Calculated properties

We ran TASK on V_O defect in the interface region of a-Y2O3 on a-SiO2 (2.7 Å from interface 1 in a-Y2O3, coordinated by 4 Y) (remark: one site in one model; the glass itself may hold the carrier; not converged with the cell's size; the same calculation in HSE06 missed its lab check) and found that its E(-1/-2) − E_V, with E_V of amorphous Y2O3 is 4.57 eV.